DFT results

According to r²SCAN with independent particles and HSE06's gap, Hg1 In2 Se2 in P-6m2, #187 has a variation of the optical absorption onset with polarisation of 1.20 eV, an IPA optical dielectric constant of 7.67, a theoretical maximum solar cell efficiency for a film 500 nm thick of 28.3 % and an α at λ = 589 nm of 2.78 per μm.

According to r²SCAN, harmonic, Os2 Pa1 in C2221, #20 has a lowest zone-centre optical mode frequency calculated with r2SCAN (negative if imaginary) of 20 cm^-1, a r2SCAN maximum zone-center phonon frequency without the nonanalytic correction of 224 cm^-1, a min. cell-doubling phonon freq. (r2SCAN, imaginary as negative) of 12 cm^-1, a wavenumber of the largest imaginary mode at the r²SCAN level (written as negative, 0 if absent) of 0 cm^-1, a maximum phonon frequency (r2SCAN) of 224 cm^-1 and a mean vibrational frequency from the r²SCAN functional of 107 cm^-1.

At the DFT (r2SCAN) level, Cs1 Nb1 O6 W1 in Cc, #9 (remark: without LO-TO splitting) shows a highest phonon wavenumber at q = 0 (without LO–TO splitting) of 967 cm^-1.

According to hybrid DFT (HSE06), Ba1 Ge1 La2 Se2 in P-3m1, #164 has a theoretical direct gap Eg^dir of 0.28 eV, a crystallographic density Dx of 5.59 g/cc and an E_hull (compound itself excluded from the hull) of 29 meV per atom.

At the r²SCAN+U level, VO2F in Cc shows a mean atomic volume of 12.2 Å³ per atom.

According to DFT (r2SCAN), Ge1 Li4 Na2 S2 Sb1 in I-4m2, #119 has a difference in %R between polarizations (λ = 633 nm) of 55 points.

At the r²SCAN+U level, K2 Ni1 O3 in Cmcm, #63 shows a crystallographic density Dx of 3.47 g/cc.

At the DFT (r2SCAN) level, Co4 O12 Si3 in I-42d, #122 shows an incompressibility of 220 GPa.